r²SCAN run on GeSiO4 (P3121), (01-12) surface, ending in O over O, from the bulk band edges finished: electron affinity = 3.2 eV
r²SCAN with HSE06 band edges run on SrLaMgTaO6 (Pc), vacant La site, in the growth regime where the defect forms most readily finished: formation energy with Fermi level at valence band top (charge +3) = 2.78 eV, formation energy with Fermi level at valence band top (charge +2) = 3.03 eV, formation energy with Fermi level at valence band top (charge +1) = 3.93 eV, formation energy with Fermi level at valence band top (charge 0) = 5.51 eV, formation energy with Fermi level at valence band top (charge -1) = 6.53 eV, formation energy with Fermi level at valence band top (charge -2) = 7.33 eV
r²SCAN+rVV10 run on Cs2YbCl4 (I4/mmm), (110) facet, a half-occupied layer of Cl termination above Cs2YbCl2, from the bulk band edges finished: ionization energy = 3.1 eV
r²SCAN+U run on ZnInVF6 (C2), (10-1) facet, F termination above ZnInVF4 finished: filled surface states above valence top = 0.20 eV, tensile surface stress averaged over directions = 0.0 N/m
r²SCAN run on NaNdO2 (I41/amd), (100) facet, NaNdO2 termination above NaNdO2 (remark: 4f levels left out) finished: filled surface states above valence top = 0.26 eV, empty surface states below conduction bottom = 0.44 eV, tensile surface stress averaged over directions = 1.4 N/m
HSE06 run on cinnabar-type mercury selenide, (11-20) facet, Hg termination above 2 Se and 2 Hg, from the bulk band edges finished: electron affinity = 4.4 eV
r²SCAN with HSE06 band edges run on TlTaS3 (Pnma), vacant S site, 4c site (0.25, 0.25, 0.79), most favorable growth conditions for this defect (remark: further charges may be stable) finished: formation energy with Fermi level at valence band top (charge +2) = -1.13 eV, formation energy with Fermi level at valence band top (charge +1) = -0.05 eV, formation energy with Fermi level at valence band top (charge 0) = 1.04 eV
r²SCAN run on Ca2Pd3In (R-3m), (0001) facet, a half-occupied layer of In termination above Ca finished: surface energy = 1.1 J/m²